## α-GaN, Mn_Ga-Zn_Ga complex, charge -1, spin 2, about Cs symmetry, nucleus: Ga with 4 N at 1.93 to 1.95 Å, 3.21 Å from the atom with the most spin, mean of 2 alike
hybrid DFT (HSE06) results
⁶⁹Ga quadrupolar coupling constant C_Q: -4.54 MHz
electric field gradient asymmetry parameter: 0.17
net unpaired spin inside the atomic Voronoi polyhedron: 0.009 electrons
local s-channel spin population (PAW-sphere projection): 0.003 electrons
PAW-sphere p spin population of the atom: 0.004 electrons
d contribution to the site's PAW-sphere spin magnetisation: 0.002 electrons

## wurtzite AlN (P6_3mc), Ga_Al-Mg_Al complex, charge 0, spin 1/2, about Cs symmetry, nucleus: Ga with 4 N at 1.92 to 1.96 Å, part of the defect, 1.96 Å from the atom with the most spin
DD-PBE0 on HSE06 geometries results
⁶⁹Ga quadrupolar coupling constant C_Q: 19.3 MHz
net unpaired spin inside the atomic Voronoi polyhedron: -0.006 electrons

## beta-Ga2O3 (C2/m), Hf on Ga's site next to a vacancy of Ga, charge 0, spin 1, on the Ga site with 4 O at a mean 1.84 Å and the Ga site with 4 O at a mean 1.84 Å, about C2h symmetry, nucleus: Ga with 6 O at 1.92 to 2.08 Å, 1.98 Å from the atom with the most spin, mean of 4 alike
r2SCAN on HSE06 geometries results
⁶⁹Ga quadrupolar coupling constant C_Q: 11.9 MHz
net unpaired spin inside the atomic Voronoi polyhedron: -0.007 electrons

## monoclinic ZrO2, Al_Zr-Ga_Zr complex, charge -1, spin 1/2, about C1 symmetry, nucleus: Ga with 4 O at 1.91 to 1.93 Å, part of the defect, 2.69 Å from the atom with the most spin
hybrid DFT (HSE06) results
remark: this charge is never the stable one
⁶⁹Ga quadrupolar coupling constant C_Q: 33.7 MHz
electric field gradient asymmetry parameter: 0.40
net unpaired spin inside the atomic Voronoi polyhedron: -0.003 electrons
local s-channel spin population (PAW-sphere projection): -0.002 electrons
PAW-sphere p spin population of the atom: -0.004 electrons

## InGaZnO4 (P2/m), Au_Ga, Ga and Zn ordered in rows, charge -1, spin 1/2, about Cs symmetry, nucleus: Ga with 5 O at 1.91 to 1.97 Å, 3.12 Å from the atom with the most spin
r2SCAN on HSE06 geometries results
⁶⁹Ga quadrupolar coupling constant C_Q: -14.8 MHz
net unpaired spin inside the atomic Voronoi polyhedron: -0.001 electrons

## HfZrO4 (Pc), Ga_Hf-H_i complex, polar orthorhombic phase, Hf and Zr in alternate (001) planes, charge -1, spin 1/2, about C1 symmetry, nucleus: Ga with 3 O at 1.87 to 1.99 Å and 1 H at 1.90 Å, part of the defect and with the most spin
DD-PBE0 on HSE06 geometries results
remark: this charge is never the stable one
⁶⁹Ga quadrupolar coupling constant C_Q: 31.6 MHz
net unpaired spin inside the atomic Voronoi polyhedron: 0.310 electrons